DFT results

When the (010) surface of strontium orthogermanate (Sr2GeO4) in Fddd (10.4 Å film) is calculated with OFR2, the ionization potential is 5.04 eV.
When the (11-20) surface of Pb5STe4 in R-3m (4.5 Å film) is calculated with rSCAN, the ionization potential is 4.94 eV.
When the (0001) surface of Sr3As2 in P-3m1 (20.2 Å film) is calculated with PBEsol+D3(BJ), the ionization potential is 3.05 eV.
We ran HSE03 on the (001) surface of SrTeO4 in C2/c (4.1 Å film) and found that its ionization potential is 6.73 eV.
We ran optPBE-vdW on the (100) surface of YAgSSe in P21 (12.5 Å film) and found that its ionization potential is 5.50 eV.
We ran HSE06 on the (010) surface of calcium dioxide (CaO2) in Pna21 (5.4 Å film) and found that its ionization potential is 4.01 eV.
We ran HSE06 on the (010) surface of Zr2N2O in C2/m (8.5 Å film) and found that its ionization potential is 5.16 eV.
We ran HSE06 on the (11-20) surface of KScSe2 in R-3m (5.9 Å film) and found that its ionization potential is 4.79 eV.
We ran HSE06 on the (11-20) surface of Hf2N2Se in P63/mmc (3.6 Å film) and found that its ionization potential is 6.30 eV.
When the (110) surface of Pb3SnSe3Te in P4mm (9.4 Å film) is calculated with r2SCAN, the ionization potential is 4.18 eV.
We ran HSE06 on the (001) surface of beryllium diphosphide (BeP2) in P41212 (12.7 Å film) and found that its ionization potential is 5.91 eV.
We ran r2SCAN+D3(BJ) on a sheet of BiSb2GaTe6 in Cm (2 layers) and found that its ionization potential is 4.96 eV.